According to r2SCAN+rVV10, the etch step (*Si)2(*SiH)SiH + HCl(g) → (*Si)(*SiH)SiHCl + *SiH (HCl breaking the Si-Si back bond; biaxially strained by -2%) on Si(100)-(2×1), with one H on each dimer atom (1.14 nm² cell) has a ZPE correction to the reactant adsorption energy of 0.03 eV and a ZPE(product) − ZPE(separated reactants) of 0.07 eV.